- Co₃GeSi₂ (Cmmm), (010) in-plane biaxial strain of -1%: PET-OMat-S (machine-learned potential) energy relative to the unstrained structure 1.325 meV/atom, avg. in-plane stress (+ = tension) -1.923 GPa
- zinc germanium nitride (P2₁/c), ε_biax = +1.5% in the (001) plane, all other strains zero: MACE-MPA-0 (machine-learned potential) energy relative to the unstrained structure 5.662 meV/atom, avg. in-plane stress (+ = tension) 4.683 GPa
- LaYAl₂O₆ (P4/mmm), +1.5% shear deformation between [110] and [001]: DFT-PBE energy relative to the unstrained structure 1.087 meV/atom, shear stress τ 2.169 GPa
- FeAsS (P21/c), -0.75% biaxial strain in the (001) plane: DFT-PBEsol energy relative to the unstrained structure 2.079 meV/atom, avg. in-plane stress (+ = tension) -3.250 GPa